Calculated properties

At the AM05 level, CsNa₂Sc₃Se₆ (space group Cm, monoclinic) shows an enthalpy of formation of -1.49 eV per atom.
According to DFT-r2SCAN, NiAgIn₄ (space group P4/mmm, tetragonal) (3 GPa) (remark: without LO-TO splitting) has an ω_max(Γ) of 202 cm^-1.
According to MN12-L, ordered Ba₀.₂Ca₀.₈Te (space group C2/m, monoclinic) has a calculated energy band gap of 1.69 eV.
At the rev-vdW-DF2 level, YCu4Al (space group F-43m) shows a calculated energy band gap of 0.00 eV.
According to r2SCAN+D3(BJ), Cd2Ga2S5 (space group P-3m1) (on the lattice of Mg2Ga2S5) (remark: without LO-TO splitting) has an ω_max(Γ) of 478 cm^-1.
According to PET-OMAD-S (machine-learned potential), TaAlSi (space group Fdd2, orthorhombic) has an enthalpy of formation of -0.43 eV per atom.
According to SevenNet-l3i5 (machine-learned potential), Sr₄CdCuP₂As₂ (space group Pm, monoclinic) has a B_0 of 37 GPa.
According to DFT-HSE06, HfNb₂WO₁₀ (space group P4mm, tetragonal) has a calculated energy band gap of 2.94 eV.
At the TM level, TiTa₂C₃ (space group Immm, orthorhombic) shows a DOS within ~0.2 eV of E_F of 0.298 states/eV per atom.
At the r2SCAN+D3(BJ) level, TiHfS₂Se₂ (space group P3̄m1, trigonal) (6 GPa) (remark: without LO-TO splitting) shows an ω_max(Γ) of 359 cm^-1.
According to SG4, TiTaAl2 (space group P2/m) has an enthalpy of formation of -0.13 eV per atom.
According to DFT-PBEsol, KSr₂AsO (space group P4/mmm, tetragonal) has an elastic Debye temperature θ_D of 325.4 K.